First-principles data

When ReMoO6 [No. 123] (at 7.5 gigapascals) is calculated with PET-OMat-S (machine-learned potential), the average volume per atom is 13 Å³ per atom.
When W2Mo2Se7Te [No. 6] ((001) in-plane biaxial strain of -2%) is calculated with PET-OMAD-S+D3(BJ) (machine-learned potential), the average volume per atom is 19 Å³ per atom.